Simulation summary

r²SCAN predicts that tetragonal LaNiGa₂Al₄ (No. 123) has a wavelength of the reflectance dip of 620 nm and a R_min at the reflectivity dip of 51 %.
r²SCAN gives orthorhombic Mg₂Pd₅Al (No. 55) an E_form of -0.76 eV/atom.